DFT results

r2SCAN+rVV10 with HSE06 band edges run on MgZnSe₂ in P4̄m2, Er substituting for Zn, ordered alloy (remark: this method missed its lab check) finished: highest stable charge state = 1 e, lowest stable charge state = 0.00 e
r2SCAN with HSE06 band edges run on Dy2O3 in Ia-3, Cu on Dy's site, on the 8a site with 6 O neighbours at a mean 2.28 Å (remark: the carriers may be the host's own; a charge may not be stable; this method missed its lab check) finished: highest stable charge state = 2 e